cubic potassium auride oxide(210) surface in Pm3̄m, terminated by K₂O over KAu, from the bulk band edges by r2SCAN+rVV10 => CBM depth below vacuum 2.0 eV